Simulation summary

Within HSE06 on r2SCAN geometries, a Zn atom (bonded to 4 O; 3.65 Å from the defect) at interstitial H (charge -1; as H on metal; nearest metals Zn at 1.7 Å, Ga at 1.7 Å, Ga at 2.8 Å, Ga at 3.0 Å and Ga at 3.4 Å) in a-Ga-Zn-O (cation ratio Ga:Zn = 2:1) (remark: such values missed their lab check; a learned potential made the glass; usually not the lowest form at this charge) is found to have a nuclear quadrupole coupling constant C_Q of ⁶⁷Zn of 22.4 MHz. An Al atom (bonded to 4 O at 1.75 to 1.85 Å; 3.4 Å into the amorphous Al2O3 from the electrode's outer plane) in a stack of a-Al₂O₃ between two TaN(001) contacts was studied in LAK ΔSCF on r2SCAN geometries (remark: atoms' shifts narrowly missed their lab check; one small model of the interface; the stack has a lower, rebuilt form; the oxide's binding energies are probably too high), where its Al 2p XPS peak position in binding energy (EF = 0, calibrated to one measured peak) equals 76.49 eV. Ir incorporated on the Ti sublattice in rutile TiO₂ (charge +2, spin 3/2, about D2h symmetry, nucleus: Ir with 6 O at 1.89 to 1.94 Å, part of the defect and with the most spin) was studied in PBEsol on HSE06 geometries (remark: transition-metal guests' couplings missed their lab check; the orbital term is left out, and may be large; the isotropic part lacks core polarization), where its anisotropic ¹⁹³Ir hyperfine constant b (A∥ = a + 2b) equals -0.97 MHz. Within r2SCAN, a complex of P incorporated on the N sublattice and an interstitial F atom in alpha-GaN (M_tot = 0 μ_B at q = +3, M_tot = 1 μ_B at q = +2, metastable state at q = +3) (remark: it has rearranged away from the named sites; one charge is never the lowest (negative U); one charge would lose its carrier to a band; this method missed its lab check) is found to have a triple donor level (2+/3+) above Ev of -0.31 eV and a triple donor level (2+/3+) below Ec of 2.67 eV. wurtzite AlN with Zn on 12.5% of the cation sites and Ge on 12.5% of the cation sites (stress-free, one quasi-random Al36Zn6Ge6N48 cell, lowest unconstrained path found for polarization reversal in 48 formula units) was studied in HSE06 on r2SCAN+rVV10 geometries, where its computed energy gap (at the transition state) equals 3.35 eV. Mn incorporated on the Si sublattice in 3C-SiC (3C polytype, charge 0, spin 3/2, about Cs symmetry, nucleus: Si with 4 C at 1.88 to 1.89 Å, 3.08 Å from the atom with the most spin, mean of 2 alike) was studied in DD-PBE0 on HSE06 geometries, where its spin density integrated over the atom's Voronoi cell equals 0.008 electrons. Within ωB97M-V/SMD//B3LYP-D4, the second transition state in the aqueous cleavage of the Si-H bond of SiH2(OH)-H by HF (3 further explicit waters, etchant at 1 mol/L, associative path; at this point: Si-H breaks and H transfer) is found to have a WBI of the Si–H bond to the leaving group of 0.41, an IAO atomic charge at the Si centre of 1.28 e and a net atomic charge of the leaving H from IAO population analysis of -0.27 e. An O atom (bonded to 2 Hf at 1.92 to 1.93 Å with an angle of 135°; 1.2 Å from the defect's centre; 2.5 Å into the amorphous HfSiO4 from the interface) at an O vacancy (charge 0; 2.8 Å into the amorphous HfSiO4 from the interface) in a stack of HfSiO₄ film on the Si(001) substrate was studied in HSE06 ΔSCF (remark: atoms' shifts narrowly missed their lab check; one small model of the interface; includes a wider rearrangement of the stack; atoms move off their sites), where its O 1s core-level shift (CLS) referenced to the same atom in the defect-free cell equals -0.83 eV.